| Formula | System | Method | Remark | Result |
|---|---|---|---|---|
| atomic O adsorbed on Si-terminated tetragonal WSi2(112) precovered with 9.6 CO per nm² | 1.24 nm² cell | rev-vdW-DF2 | the surface itself rearranges; the layer rearranges into a lower form than its reference; an adsorbed state may be short-lived; the layer has a lower arrangement that the search missed; the search may have missed a lower arrangement of the layer; may include a further rebuilding of the surface; the layer is metastable | shortest O-Si distance (adsorbate O, surface Si) 1.67 Å |
| SiO adsorbed on Si-terminated Mo3Si(110) precovered with 17.7 Si per nm² | 1.35 nm² cell | rev-vdW-DF2 | the surface itself rearranges; the search may have missed a lower arrangement of the layer | shortest O-Si distance (adsorbate O, surface Si) 1.67 Å; minimum Si-Si bond length between adsorbate and surface 2.54 Å; adsorbate O–Si bond length 1.70 Å |
| MeOH adsorbed on bare β-Si3N4(10-10) | coverage 0.76 per nm², intact | r2SCAN+rVV10 | - | shortest adsorbate–surface O–Si distance 1.82 Å; largest-magnitude change in C-O bond length on adsorption (signed) 0.064 Å; largest-magnitude change in C-H bond length on adsorption (signed) -0.008 Å; largest-magnitude change in O-H bond length on adsorption (signed) 0.008 Å |
| H2O adsorbed on a MnP-type RhSi(011) slab (axes b < a < c), Si-terminated and precovered with 12.6 Si per nm² | 1.58 nm² cell | rev-vdW-DF2 | the surface itself rearranges; the layer rearranges into a higher form than its reference, and a lower one may exist; the search may have missed a lower arrangement of the layer | shortest O-Si distance (adsorbate O, surface Si) 1.93 Å; longest O–H bond in the adsorbed species 1.01 Å |